Computed values

| Compound | Space group | Theory | Result |
|---|---|---|---|
| Sr-Ag-Sn compound Sr5Ag2Sn | #140 | r2SCAN | imaginary part of the interband dielectric function at 3 eV 5.9; imaginary part of the interband dielectric function at 5 eV 2.8 |
| Sr2TiPd4Sb3 (strontium titanium palladium antimonide) | #115 | r2SCAN | NN Pd–Sb separation 2.66 angstrom; NN Ti–Pd separation 2.66 angstrom; NN Sr–Sb separation 3.40 angstrom |
| CrP3O9 | C2/c | r2SCAN+U | per-atom electron population of the occupied Cr(3d) states 4.0; occupied Cr 3d band centre relative to the VBM -2.10 eV; per-atom electron population of the occupied P(3p) states 1.0; occupied P 3p band centre relative to the VBM -6.39 eV; per-atom electron population of the occupied O(2p) states 4.9; occupied O 2p band centre relative to the VBM -3.76 eV |
| Cs2HgPuCl6 (cesium mercury plutonium chloride) | #59 | r2SCAN+rVV10 | occupied Pu 5f band centre relative to the VBM -1.63 eV; per-atom electron population of the occupied Cl(3p) states 5.4; occupied Cl 3p band centre relative to the VBM -2.65 eV |
| Ba4MnGa2S6F4 | #64 | r2SCAN | shear modulus 27.0 GPa; tensile modulus 69.3 GPa; Poisson coefficient 0.28; calculated density 4.53 g cm⁻³; bulk modulus 52.6 GPa; universal anisotropy index (5G_V/GR + KV/KR − 6) 0.17 |
| Sr-Ag-Zn compound SrAg6Zn2 | #123 | r2SCAN | plasma energy 5.35 eV; root-mean-square Fermi velocity 7.88 ×10⁵ m/s; ρλ 14.4 ×10⁻¹⁶ Ω m²; minimum plasma frequency 4.63 eV; plasma frequency along the direction where it is highest 5.68 eV; ρλ product along the best axis 12.9 ×10⁻¹⁶ Ω m² |
| SrCaSn2O6 (strontium calcium tin oxide) | #31 | r2SCAN | EFG tensor eigenvalue Vzz for Sr -5.67 ×10²¹ V/m²; Sr quadrupolar asymmetry parameter ηQ 0.43; absolute value of eQV_zz/h at the strontium nucleus 41.8 MHz; highest-frequency Sr NQR line 6.86 MHz; EFG tensor eigenvalue Vzz for Ca -2.21 ×10²¹ V/m²; Ca quadrupolar asymmetry parameter ηQ 0.14 |
| Ba-Ag-Ga compound Ba6AgGa2 | #71 | r2SCAN | saturation magnetic polarisation Js 0.039 T; Fermi-level spin polarization 2 % |